First-principles data

Calculations on an In atom (bonded to 6 O; 3.62 Å from the defect) at interstitial H (charge -1; as a hydroxyl; nearest metals In at 2.3 Å, In at 2.5 Å, Zn at 2.5 Å, Zn at 2.6 Å and Zn at 2.7 Å) in In-Ga-Zn oxide (amorphous, 2:1:3 metal atomic ratio) with HSE06 on r²SCAN geometries (remark: such values missed their lab check, which had only other elements; a learned potential made the glass; metals trap two of the electrons, and in HSE06 such forms are almost never as stable as charge +1) yield a C_Q (e²qQ/h) of ¹¹⁵In of 186 MHz.
With r²SCAN, we obtain for an O atom (bonded to 2 In and 2 Zn; 3.20 Å from the defect) at an O vacancy with one H 2.9 Å away (charge -1; as H on metal; the missing O was bonded to 4 Zn; the metals nearest to the vacant site are Zn at 1.5 Å, Zn at 1.6 Å, Zn at 1.8 Å, Zn at 2.3 Å and Zn at 3.2 Å) in amorphous In-Zn oxide (In:Zn = 1:2) (remark: not checked against measurements; a learned potential made the glass; it may ionize in a larger cell; metals trap two of the electrons, and in HSE06 such forms are almost never as stable as charge +1; without the cell's charged background, about 0.2 eV higher per unit of positive charge; with the core hole its sign may differ) an initial-state chemical shift of the O 1s binding energy from its mean in the defect-free film of -0.18 eV and an initial-state O 1s core-level shift (CLS) from the same atom's binding energy in the pristine structure of -0.18 eV.